Calculated properties

Q: What does PBEsol give for a slab model of the (001) surface of Co (about 10 Å thick, with copper in place of the outermost cobalt) (remark: doubtful)?
A: The magnetic moment is 1.07 μB/atom.

Q: What does LDA give for orthorhombic MnP?
A: The magnetic moment is 0.72 μB/atom.
Measurements on MnP (Pnma) find a saturation moment per atom of 0.645 μB (MnP type, in a saturating field, ferromagnetic state; metamagnetic below 50 K).

Task: estimate the PBE result for a slab model of the (110) surface of CoFe (≈10-Å-thick layer).
Answer: magnetic moment 2.23 μB/atom

Q: What does PBEsol give for the (10-10) surface of CrFeSb2 [P-3m1] (13.6 Å film)?
A: The magnetic moment is 0.90 μB/atom.